{"compound": "orthorhombic MgPt5", "space_group": "Cmmm, orthorhombic", "system": "uniaxial [100] strain of +1.5%", "method": "r2SCAN meta-GGA", "lowest zone-center optical phonon frequency (negative if imaginary) [cm-1]": 86.06}
{"compound": "rhombohedral Sr2NiCu", "space_group": "R3m, rhombohedral", "method": "optB88-vdW", "V/N [Å³/atom]": 28.7}
{"compound": "tetragonal SrZn2", "space_group": "P4/nmm, tetragonal", "method": "r2SCAN meta-GGA", "remark": "doubtful: two programs disagree under PBEsol", "(ρλ)_c [10⁻¹⁶ Ω m²]": 49.60}
{"compound": "Rb2TlPO4", "space_group": "Imm2", "method": "GW (G0W0 from r2SCAN)", "computed Eg^dir [eV]": 5.918}
{"compound": "monoclinic Au2Ag8InSb", "space_group": "C2/m, monoclinic", "system": "pressure: 2.5 GPa", "method": "GGA-PBEsol", "V/N [Å³/atom]": 17.3}
{"compound": "trigonal RbAu3Te2", "space_group": "P-3m1, trigonal", "method": "optPBE-vdW", "remark": "doubtful: it relaxed to a cell whose proportions differ from the given one's by over 8%", "V/N [Å³/atom]": 34.6}
{"compound": "rhombohedral GaGeS", "space_group": "R-3m, rhombohedral", "method": "rev-vdW-DF2", "V/N [Å³/atom]": 22.6}
{"compound": "monoclinic V2Al3", "space_group": "C2/m, monoclinic", "system": "uniaxial [001] strain of +2%", "method": "r2SCAN meta-GGA", "lowest zone-center optical phonon frequency (negative if imaginary) [cm-1]": 195.1}
{"compound": "SrCaNI", "space_group": "P63mc", "method": "GGA-PBEsol", "polycrystalline shear modulus in the Voigt-Reuss-Hill approximation [GPa]": 30.94, "VRH-averaged elastic modulus E [GPa]": 77.22, "stiffness matrix element C11 [GPa]": 99.20, "stiffness matrix element C12 [GPa]": 35.32, "stiffness matrix element C13 [GPa]": 24.75}
{"compound": "Ag4CuAl5", "space_group": "P-6m2", "method": "EAM (force field)", "remark": "doubtful: it relaxed to a cell whose proportions differ from the given one's by over 8%", "lowest zone-center optical phonon frequency (negative if imaginary) [cm-1]": 24.09}
{"compound": "rhombohedral tin monophosphide", "space_group": "R3m, rhombohedral", "method": "r2SCAN+D3(BJ)", "N(E) within ~0.4 eV of EF [states/eV per atom]": 0.068, "max. Γ phonon freq. (computed cell) [cm-1]": 335.8}
{"compound": "triclinic AlClBr2", "space_group": "P1, triclinic", "method": "HSE06+D3(BJ)", "computed electronic band gap [eV]": 5.14}
{"compound": "monoclinic Y2Ga2Se", "space_group": "C2/m, monoclinic", "method": "GGA-PBEsol", "N(E) within ~0.4 eV of EF [states/eV per atom]": 0.246}
{"compound": "tetragonal CsKCd2As2", "space_group": "P4mm, tetragonal", "method": "GGA-PBEsol", "E_form [eV/atom]": -0.41}
{"compound": "SrLiZn", "space_group": "P4/nmm", "system": "on the lattice of SrMgZn", "method": "r2SCAN meta-GGA", "mean nearest-neighbour distance [Å]": 3.038, "average distance from the Li site to its 12 nearest neighbors [Å]": 3.219}
{"compound": "rhombohedral Pb2SnBr6", "space_group": "R-3m, rhombohedral", "system": "pressure: 4 GPa", "method": "r2SCAN+rVV10", "remark": "without LO-TO splitting", "highest optical phonon frequency at Γ [cm-1]": 185}
{"compound": "tetragonal WSe4", "space_group": "P4/mcc, tetragonal", "method": "DFT-LDA", "remark": "doubtful", "N(E) within ~0.2 eV of EF [states/eV per atom]": 0.504}
{"compound": "zinc-blende SiGe", "method": "r2SCAN meta-GGA", "a-axis lattice constant [Å]": 5.544, "theoretical density [g/cm3]": 3.927, "mean nearest-neighbour distance [Å]": 2.400, "shortest Si–X distance (X any atom) [Å]": 2.400}
{"compound": "orthorhombic MoAg3", "space_group": "Pmmm, orthorhombic", "method": "r2SCAN meta-GGA", "remark": "without LO-TO splitting", "highest optical phonon frequency at Γ [cm-1]": 201}
{"compound": "orthorhombic diantimony trioxide", "space_group": "Fdd2, orthorhombic", "method": "GGA-PBEsol", "lowest zone-center optical phonon frequency (negative if imaginary) [cm-1]": 27.75, "mean high-frequency relative permittivity": 3.582, "long-wavelength refractive index n∞ averaged over polarisation directions": 1.893, "lab value": "Sb2O3 (valentinite): refractive index = 2.35 (biaxial crystal)"}
{"compound": "cubic Mn3ZnC", "space_group": "Pm-3m, cubic", "system": "+1.2% (110) biaxial strain", "method": "r2SCAN meta-GGA", "theoretical density [g/cm3]": 6.332, "mean nearest-neighbour distance [Å]": 2.152, "minimum first-shell distance around C [Å]": 1.989, "longest C bond length in the first coordination shell [Å]": 2.007, "ε⊥ (normal to the (110) plane) [%]": -0.637}
{"compound": "tetragonal Mo5PtAl2", "space_group": "P-4m2, tetragonal", "system": "lattice parameters set to Mo5CuAl2 values", "method": "GGA-PBEsol", "N(E) within ~0.2 eV of EF [states/eV per atom]": 0.737}
{"compound": "SiSeSF5", "space_group": "Cm", "method": "rVV10", "V/N [Å³/atom]": 15.4}
{"compound": "tetragonal TaSiP", "space_group": "P4/nmm, tetragonal", "method": "GGA-PBEsol", "remark": "without LO-TO splitting", "highest optical phonon frequency at Γ [cm-1]": 474}
{"compound": "HfVN2", "space_group": "P-6", "method": "DFT-LDA", "N(E) within ~0.4 eV of EF [states/eV per atom]": 0.623}
{"compound": "Ir2Pt", "space_group": "Immm", "method": "r2SCAN meta-GGA", "V/N [Å³/atom]": 14.6}
{"compound": "CdLa3O", "space_group": "Pm-3m", "method": "SCAN", "V/N [Å³/atom]": 26.0}
{"compound": "HfZrTiSSe5", "space_group": "P1", "method": "rVV10", "max. Γ phonon freq. (computed cell) [cm-1]": 289.0, "Hf2ZrSSe5–ZrTi2SSe5 mixing energy (Cm endmembers as reference) [meV per atom]": 6.046}
{"compound": "cubic HfFe4Pd", "space_group": "F-43m, cubic", "method": "HSE06 hybrid DFT", "N(E) within ~0.2 eV of EF [states/eV per atom]": 0.456, "DOS spin polarization near EF [%]": -26.63, "maximum local spin moment [μB]": 2.997}
{"compound": "InSbCl6", "space_group": "P312", "method": "r2SCAN+D3(BJ)", "computed Eg^dir [eV]": 3.409}
{"compound": "cubic Mg4AgPt3Sb4", "space_group": "P-43m, cubic", "method": "HSE06 hybrid DFT", "remark": "doubtful: it includes the strain energy of another functional's geometry", "E_form [eV/atom]": -0.71}
{"compound": "hexagonal W2P3", "space_group": "P-6m2, hexagonal", "method": "HSE06 hybrid DFT", "V/N [Å³/atom]": 15.4}